F-terminated monoclinic HfO₂(001) (7.6 bridging F/nm²), surface Hf atom (bonded to 4 O and 2 F, and to N of the adsorbate; 1.1 Å below the adsorbate-free surface's top heavy atom) beside intact adsorbed NF3, coverage 0.95 per nm²; HSE06 ΔSCF on r2SCAN+rVV10 geometries (remark: its lab check passed, but had no case like this; one of several forms of this termination; the surface is metastable, as it has a lower form; its calibration, in a metal, may not carry over; at best metastable, as a reacted form is lower; less sure for a transition metal in a compound); Hf 4f7/2 core-level binding energy (CLBE, from the surface's pre-adsorption vacuum level, aligned to one measured peak) 22.75 eV